Formula; Space group; Case; Functional; Remark; Result
Ni7PdPt4; P-1, No. 2; -; PET-OMat-S (machine-learned potential); -; bulk elastic modulus 204 GPa
SnCoMg2; P6_3/mmc, No. 194; +1% (0001) biaxial strain, out-of-plane dimension fixed; DFT (r2SCAN); -; "electronic density of states near the Fermi level (within about 0.2 eV) 0.586 states/eV per atom; elastic strain energy 2.886 meV atom⁻¹; mean in-plane normal stress in the tension-positive convention 2.368 GPa"
SiSn; P4122; -; DFT (PBEsol); -; V/N 26.6 A^3/atom
LiHfRhSn; F-43m; -; M06-SX; doubtful; conduction-band effective mass 1.99 m_0